Computed values

Crystal  Space group  Case  experiment  Method  Remark  Result
Cu3O2S2Sr  Amm2, no. 38  -  -  MACE-MPA-0 (machine-learned potential)  -  volume 18 Å³ per atom
AlNiSc  P-62m, no. 189  -  -  HSE06  -  calculated band gap 0.0 eV
AsCa2PS6  R3, no. 146  -  -  rVV10  -  bulk modulus 26 GPa
Sc4Y3N7  R3m  -  -  PET-OMat-S (machine-learned potential)  -  lowest optical phonon at the zone centre (negative if imaginary) 75.30 cm⁻¹
AlPtSn  F-43m, no. 216  -  -  optPBE-vdW  -  density of states within about 0.2 eV of the Fermi level 0.369 states/eV per atom; mean Fermi velocity 9.187 10⁵ m/s; Drude plasma energy (mean over directions) 6.693 eV; resistivity times mean free path, ρλ (mean over directions) 11.60 10⁻¹⁶ Ω m²
NbPt2Se4Te2  C2/m, no. 12  at the lattice parameters of VPt2Se4Te2  -  rVV10  -  lowest optical phonon at the zone centre (negative if imaginary) -133.7 cm⁻¹
ordered Sr0.5Ca1.5Li  P4mm, no. 99  -  -  r2SCAN  -  resistivity from phonons at 300 K (in the basal plane) 11.49 μΩ cm; resistivity from phonons at 300 K (along c) 11.80 μΩ cm; electron-phonon coupling constant λ 0.187; electrons' mean free path at 300 K 15.41 nm
Mo5Ta  P2/m, no. 10  -  -  CHGNet 0.3.0 (machine-learned potential)  -  volume 16 Å³ per atom
Ba3La3AlGa2Si3  C2  -  -  PBEsol  -  lowest optical phonon at the zone centre (negative if imaginary) 58.90 cm⁻¹
CaMgNi2P2  P-3m1, no. 164  -  -  r2SCAN+rVV10  -  density of states within about 0.2 eV of the Fermi level 0.416 states/eV per atom
ScIn3AlN5  R3m  -  -  r2SCAN  -  volume 14 Å³ per atom
Bi2O7Te2  C2/m, no. 12  -  -  LDA  doubtful: it relaxed to a cell whose proportions differ from the given one's by over 8%  formation energy -1.5 eV per atom
Cu2In  C2/c, no. 15  biaxial ε∥ = +2.4%, (010) plane  -  r2SCAN+SOC  -  density of states within about 0.2 eV of the Fermi level 0.271 states/eV per atom; energy relative to the unstrained cell 7.701 meV/atom; mean in-plane stress, positive in tension 3.227 GPa
GeN2Na2  I4/mmm, no. 139  -  -  PBEsol  -  mean electron effective mass 0.28 electron masses
AsRuSb  P21/c, no. 14  -  -  LDA  -  density of states within about 0.4 eV of the Fermi level 0.695 states/eV per atom
Co2Al3  P-3m1  -  -  optB88-vdW  -  calculated band gap 0.0 eV
NaSScTe  Cc, no. 9  -  -  r2SCAN+SOC  -  volume 26 Å³ per atom
GeLaRuSi2  Fmm2, no. 42  -  -  PBEsol  -  density of states within about 0.4 eV of the Fermi level 0.376 states/eV per atom
Cu5In  C2/m, no. 12  biaxial ε∥ = +3%, (001) plane  -  PBEsol  -  density of states within about 0.2 eV of the Fermi level 0.320 states/eV per atom; energy relative to the unstrained cell 14.83 meV/atom; mean in-plane stress, positive in tension 5.483 GPa
GaInScY  P4mm, no. 99  -  -  PBEsol  -  lowest optical phonon at the zone centre (negative if imaginary) 104.8 cm⁻¹; resistivity from phonons at 300 K (in the basal plane) 34.76 μΩ cm; resistivity from phonons at 300 K (along c) 38.57 μΩ cm; electron-phonon coupling constant λ 0.307; electrons' mean free path at 300 K 6.460 nm
ordered In0.6Al0.4As  Imm2, no. 44  -  -  PBEsol  -  mean electron effective mass 0.04 electron masses
HfPbSe3Te  P3m1  -  -  rVV10  -  formation energy -0.5 eV per atom
Ca2NaOP  P4/mmm, no. 123  -  -  mBEEF  -  hole mass (harmonic mean over directions) 0.328 m_e
Mg3Rh4Al  P4/mmm  -  -  PBEsol  without LO-TO splitting  highest zone-center phonon frequency 351 cm⁻¹
N5Sc3Y2  Immm, no. 71  -  -  PET-OMAD-S (machine-learned potential)  -  shear modulus (Hill average) 139.6 GPa; Young's modulus (Hill average) 333.0 GPa; Poisson's ratio (Hill average) 0.193; longitudinal speed of sound in a polycrystal 8.464 km/s; transverse speed of sound in a polycrystal 5.223 km/s; elastic Debye temperature 740.7 K
Sc2Te  P4/nmm, no. 129  -  -  r2SCAN  doubtful: it relaxed to a cell whose proportions differ from the given one's by over 8%  formation energy -0.9 eV per atom
wurtzite CdS  -  ε_[0001] = +1%, uniaxial  -  r2SCAN+D3(BJ)-ATM  -  energy relative to the unstrained cell 0.499 meV/atom; uniaxial stress, positive in tension 0.643 GPa
low quartz (O2Si)  -  biaxial ε∥ = +1%, (0001) plane  -  r2SCAN  -  energy relative to the unstrained cell 0.679 meV/atom; mean in-plane stress, positive in tension 0.859 GPa
AlLu2Pt2  Immm, no. 71  -  -  optB88-vdW  -  density of states within about 0.2 eV of the Fermi level 0.643 states/eV per atom
AgAlSe2  P3m1, no. 156  -  AgAlSe2 (chalcopyrite, I-42d): band gap = 2.55 eV  LDA  -  calculated smallest direct gap 1.037 eV
CrFe3Zr2  R-3m, no. 166  -  -  LDA  not the ground state; doubtful: it relaxed to a cell whose proportions differ from the given one's by over 8%  net magnetic moment 0.1 μB per atom
LiRhS2  P-3m1, no. 164  -  -  WC  -  hole mass (harmonic mean over directions) 1.187 m_e